Calculated properties

At the r2SCAN+rVV10 level, the etch step (*N)3SiF + HF(g) → (*N)2SiF2 + *NH (HF breaking the Si-N back bond) on β-phase Si$_3$N$_4$ (10-10) surface functionalized with NH$_2$ at 4.5 groups/nm² and NH at 4.5 groups/nm² (supercell cross-section 1.32 nm²) shows a length of the new Si-F bond in the product of 1.61 Å and a length of the new N-H bond in the product of 1.02 Å. At the r2SCAN+rVV10 level, the etch step (*Si)3Si(OH) + HF(g) + HF(g) → (*Si)3SiF + HF(g) + H2O(g) (HF replacing OH, with a second HF as the proton's relay) on OH-passivated Si(111) with one OH per outermost Si atom (supercell cross-section 1.15 nm²) shows a length of the new Si-F bond in the product of 1.63 Å.